Simulation summary

Task: estimate the HSE06 result for GeSiC (space group P-3m1).
Answer: computed band-gap energy 0.00 eV

Task: estimate the GAM result for Ag2CuSbSe4 (space group I-4).
Answer: computed band-gap energy 0.00 eV

Q: What does HSE06 give for h-boron nitride?
A: The computed band-gap energy is 5.48 eV.
Experiment gives it a band gap of 6.0 eV (hexagonal (α-BN), approximate).

Task: estimate the PBEsol+DMFT result for V2SnPtS8 (space group P3m1).
Answer: computed band-gap energy 0.00 eV

Task: estimate the WC result for TiTaN2 (space group Pmmn) (in the TiMoN2 lattice).
Answer: computed band-gap energy 0.00 eV

Task: estimate the rev-vdW-DF2 result for Hf2PtSe4Te2 (space group P3m1).
Answer: computed band-gap energy 0.00 eV

Q: What does AM05 give for 3R-silver gallate?
A: The computed band-gap energy is 0.62 eV.
Measurements on AgGaO2 (R-3m) find a band gap of 2.38 eV (α, delafossite).

Q: What does GW (G0W0@r2SCAN) give for BiCuO2 (space group P63/mmc)?
A: The computed band-gap energy is 0.92 eV.

Task: estimate the DD-RSH-CAM result for ScAlCO (space group P63mc) (uniaxially strained by +1.6% along [1-100], zero transverse strain).
Answer: computed band-gap energy 2.40 eV

Task: estimate the HSE06 result for Cd6Te5S (space group I222).
Answer: computed band-gap energy 0.96 eV

Task: estimate the r2SCAN+D3(BJ)-ATM result for Sr3WO6 (space group C2/m).
Answer: computed band-gap energy 3.39 eV

Task: estimate the r2SCANh result for CaCN2 (space group R-3m).
Answer: computed band-gap energy 4.68 eV

Task: estimate the HSE06 result for Pb2Zn3Se4Te (space group R3m).
Answer: computed band-gap energy 0.61 eV

Task: estimate the HSE06 result for PtS (space group P42/mmc).
Answer: computed band-gap energy 1.71 eV
In experiments on PtS (P42/mmc), the optical gap is 0.8 eV (300 K, direct).

Task: estimate the HSE06 result for indium orthoniobate (space group Pnc2) (biaxial ε∥ = +2.4%, (001) plane).
Answer: computed band-gap energy 4.59 eV

Q: What does HSE06 give for VZn (space group P21/m)?
A: The computed band-gap energy is 0.00 eV.